Crystal; Symmetry; System; Theory; Density of electronic states g(E) within roughly 0.4 eV on either side of the Fermi level [states/eV per atom]
Sc₃Te₄; P1̄; P dopant on a Te site (4-fold site), 1 in 20; DFT-HSE06; 0.348